First-principles data

Calculations on the removal of one surface atom as NO(g) on initially bare cubic TaN(100) with 5.2 N per nm² removed and 2 O put in place of each (0.77 nm² cell) with RPBE//r²SCAN+rVV10 (remark: not checked against measurements; a rebuilt layer, which a real surface needn't reach; an upper bound; r2SCAN+rVV10's magnetism here may be an artefact; the slab may be too thin; the starting surface has a lower form) yield an E_rem, lowest value among the sites found, any ligands sourced from the surface of 7.21 eV.
With HSE06//r²SCAN+rVV10, we obtain for the removal of one surface atom as H2O(g) on amorphous Si2N2O surface carrying 1.7 NH2, 3.4 OH and 3.4 NH per nm², with 3.4 HCl per nm² adsorbed (1.18 nm² cell) (remark: not checked against measurements; a rebuilt layer, which a real surface needn't reach; an upper bound; one patch of a glass that a learned potential made; the starting surface has a lower form) an E_rem, lowest value among the sites found, any ligands sourced from the surface of 1.27 eV.
With r²SCAN+rVV10, we obtain for the removal of one surface atom as TaCl3(g) on initially clean Ta(110) after adsorption of 6.5 Cl atoms per nm² (0.92 nm² cell) (remark: not checked against measurements; an upper bound) an E_rem, lowest value among the sites found, any ligands sourced from the surface of 9.23 eV.
Calculations on the removal of one surface atom as SiI2(g) on initially clean Si(111)-(2×2) adatom–rest-atom surface after adsorption of 1.3 I atoms per nm² (1.53 nm² cell) with r²SCAN+rVV10 (remark: not checked against measurements; a rebuilt layer, which a real surface needn't reach; an upper bound) yield an E_rem, lowest value among the sites found, any ligands sourced from the surface of 4.93 eV.
With HSE06//r²SCAN+rVV10, we obtain for the removal of one surface atom as H2O(g) on hydroxylated bixbyite Y2O3(111), with 3.1 bridging OH per nm², after adsorbing 1.0 HCl per nm² (1.94 nm² cell) (remark: not checked against measurements; a rebuilt layer, which a real surface needn't reach; an upper bound) an E_rem, lowest value among the sites found, any ligands sourced from the surface of 1.73 eV.
With r²SCAN+rVV10, we obtain for the removal of one surface atom as GaCl(g) on surface formed by adsorbing HCl on bare GaAs(110) at an areal density of 4.4 nm⁻² (1.35 nm² cell) (remark: not checked against measurements; an upper bound) an E_rem, lowest value among the sites found, any ligands sourced from the surface of 3.66 eV.
Calculations on the removal of one surface atom as H2S(g) on monolayer MoS2 + 5.7 H/nm² adsorbed (1.40 nm² cell) with r²SCAN+rVV10 (remark: not checked against measurements; a rebuilt layer, which a real surface needn't reach; an upper bound; its electronic state is in doubt) yield an E_rem, lowest value among the sites found, any ligands sourced from the surface of 0.33 eV.
With RPBE//r²SCAN+rVV10, we obtain for the removal of one surface atom as Rh(g) on initially clean Rh(100) after adsorption of 13.9 S atoms per nm² (1.15 nm² cell) (remark: not checked against measurements; a rebuilt layer, which a real surface needn't reach; an upper bound; r2SCAN+rVV10's magnetism here may be an artefact) an E_rem, lowest value among the sites found, any ligands sourced from the surface of 5.20 eV.